With r2SCAN+rVV10, we obtain for Pr2Cd3Sb4 (P6_3mc, hexagonal) (remark: 4f moments left out) a net spin moment of 0.00 μ_B/atom.
Calculations on In3Sn2As3 (R3m, rhombohedral) with r2SCAN+rVV10 yield a net spin moment of 0.00 μ_B/atom.
With r2SCAN, we obtain for PbSi6 (R-3m, rhombohedral) a net spin moment of 0.00 μ_B/atom.
Calculations on B2TeS2 (Cmcm, orthorhombic) with r2SCAN+rVV10 yield a net spin moment of 0.00 μ_B/atom.
Calculations on CuCrZrS4 (P4122) with r2SCAN yield a net spin moment of 0.00 μ_B/atom.
With r2SCAN+rVV10, we obtain for Cu5Se3 (P4_22_12, tetragonal) a net spin moment of 0.00 μ_B/atom.
With r2SCAN, we obtain for Ti2SiO6 (P2, monoclinic) a net spin moment of 0.00 μ_B/atom.
With r2SCAN, we obtain for Mg3InN3 (R-3m) a net spin moment of 0.00 μ_B/atom.